Calculated properties

The (11-20) face of TaNbC (tantalum niobium carbide) (P3m1) (7.8 Å thick film) was studied in r2SCAN, where its average nearest-neighbor distance equals 2.119 Å, its height difference between the highest and lowest nuclei in the film equals 6.132 Å and its shortest interatomic distance equals 2.084 Å.
Within PBEsol, a two-dimensional structure of Ta2SeS3 is found to have an average nearest-neighbor distance of 2.476 Å, an out-of-plane distance between the outermost atoms of 3.447 Å, a lattice constant a of 6.642 Å, a unit-cell edge length b of 11.55 Å, an avg. distance from S to its 3 NNs of 2.456 Å and an avg. distance from Se to its 3 NNs of 2.600 Å.
Within PBEsol, the (10-10) surface of TiN (P63/mmc) (5.0 Å film) is found to have an average nearest-neighbor distance of 2.013 Å, a height difference between the highest and lowest nuclei in the film of 3.600 Å and a shortest interatomic distance of 1.994 Å.
The (100) face of ZrWTe8 (zirconium tungsten telluride) (P422) (19.8 Å thick film) was studied in PBE, where its average nearest-neighbor distance equals 2.873 Å, its height difference between the highest and lowest nuclei in the film equals 17.42 Å and its shortest interatomic distance equals 2.841 Å.
The (0001) face of intermetallic InAl3 (P6_3/mmc) (7.7 Å thick film) was studied in PBE, where its average nearest-neighbor distance equals 2.905 Å, its height difference between the highest and lowest nuclei in the film equals 5.509 Å and its shortest interatomic distance equals 2.864 Å.
Within r2SCAN, the (11-20) surface of Mg4SSe3 (P-6m2) (6.7 Å film) is found to have an average nearest-neighbor distance of 2.515 Å, a height difference between the highest and lowest nuclei in the film of 4.752 Å and a shortest interatomic distance of 2.432 Å.
The (010) face of HfZrTiN3 (hafnium zirconium titanium nitride) (Imm2) (4.4 Å thick film) was studied in r2SCAN, where its average nearest-neighbor distance equals 2.159 Å, its height difference between the highest and lowest nuclei in the film equals 2.488 Å and its shortest interatomic distance equals 2.136 Å.
Within PBEsol, the (111) surface of Rb2SbCl6 (Fm-3m) (11.7 Å film) is found to have an average nearest-neighbor distance of 2.721 Å, a height difference between the highest and lowest nuclei in the film of 8.706 Å and a shortest interatomic distance of 2.503 Å.
A (001) film of ZrO2 (about 8 Å thick, with Ge for the outermost Zr) was studied in PBEsol, where its average nearest-neighbor distance equals 1.896 Å, its out-of-plane distance between the outermost atoms equals 6.227 Å and its shortest interatomic distance between a substituted site and the remainder of the film equals 1.767 Å.
Within r2SCAN, the (010) surface of orthorhombic MgSiN2 (Pna21) (9.7 Å film) is found to have an average nearest-neighbor distance of 1.786 Å, a height difference between the highest and lowest nuclei in the film of 8.422 Å and a shortest interatomic distance of 1.634 Å.
The (11-20) surface of α-LiAlO2 (R-3m) (5.7 Å film) was studied in PBE, where its average nearest-neighbor distance equals 1.854 Å, its height difference between the highest and lowest nuclei in the film equals 4.300 Å and its shortest interatomic distance equals 1.778 Å.
The (110) face of TaTiGe2Si2 (F222) (8.5 Å thick film) was studied in r2SCAN, where its average nearest-neighbor distance equals 2.534 Å, its height difference between the highest and lowest nuclei in the film equals 7.694 Å and its shortest interatomic distance equals 2.492 Å.